Simulation summary

| crystal | system | method | remark | result |
|---|---|---|---|---|
| Ru(0001)-(2×2) with 0.25 ML of O in hcp sites | O atom (bonded to H and C; donating an H bond to O) of intact adsorbed 2,2,6,6-tetramethyl-3,5-heptanedione (enol), coverage = 0.57/nm2 | r2SCAN+rVV10 | - | d(O–H) 1.02 Å; d(O–C) 1.33 Å; donated H-bond length (H···O) 1.52 Å; Δz above the uppermost heavy atom of the adsorbate-free surface 1.5 Å |
| clean (010) surface of β-Ga2O3 | surface O atom (bonded to H and 2 Ga; level with the adsorbate-free surface's top heavy atom) beside the adsorbed product of the step NH3 → NH2* + H* (NH3 dissociates at a bond to H), coverage = 0.73/nm2 | r2SCAN+rVV10 | the surface is metastable, as it has a lower form; the product may have lower forms | d(O–H) 0.96 Å; minimum O–Ga bond length 1.89 Å; O-Ga bond length (max) 2.04 Å |
| α-cristobalite SiO2 (101) with silanol number αOH = 4.9 nm⁻² (single silanols) | surface O atom (bonded to H and Si, and to Cr of the adsorbate; donating an H bond to O; 0.3 Å below the adsorbate-free surface's top heavy atom) beside the adsorbed product of the step Cr(CO)6 → Cr(CO)5* + CO, coverage = 0.61/nm2 | r2SCAN+rVV10 | the product may have lower forms | d(O–H) 0.98 Å; d(O–Si) 1.65 Å; bond length between surface O and adsorbate Cr 2.19 Å; donated H-bond length (H···O) 2.07 Å |
| hydroxylated (-111) surface of monoclinic ZrO2 with 4.5 bridging OH groups per nm² | surface O atom (bonded to H and Zr; accepting an H bond from O; 0.4 Å above the adsorbate-free surface's top heavy atom) beside intact adsorbed MeSO3H, coverage = 0.75/nm2 | r2SCAN+rVV10 | at best metastable, as a reacted form is lower; a bond of the surface opens | d(O–H) 0.96 Å; d(O–Zr) 2.05 Å; H···A hydrogen-bond length (accepted from O) 2.18 Å |